crystal	symmetry	theory	magnetic moment [μB per atom]
ordered Cs0.4K0.6ZnAs	No. 38	r²SCAN+rVV10	0.00
KAuO2	No. 12	r²SCAN+rVV10	0.00
K3W4O13	I4/mmm	r2SCAN	0.00
LiMnP	No. 129	r²SCAN+rVV10	1.33